Simulation summary

When BeKP2Rb3 [No. 160] is calculated with PBEsol, the volume per atom is 34 Å^3/atom. We ran SCAN+rVV10 on Al2Ti5 [No. 12] (at a pressure of 12 GPa) and found that its calculated VBM–CBM gap is 0.0 eV. When NbRh3V2 [No. 123] is calculated with MACE-MPA-0 (machine-learned potential) (remark: without LO-TO splitting), the highest phonon wavenumber at q = 0 (without LO–TO splitting) is 251 cm⁻¹. When Ba2LuO6P [No. 225] is calculated with PBEsol, the softest optical mode frequency at q = 0 (negative if unstable) is 136.0 cm⁻¹, the mean electronic dielectric constant ε_∞ is 4.534, the average lattice thermal conductivity at 300 K is 9.025 W/(m·K), the average lattice thermal conductivity of the isotopically pure crystal at 300 K is 9.058 W/(m·K), the direction-averaged n(0) is 2.129 and the birefringence (n_e − n_o) is 0.000.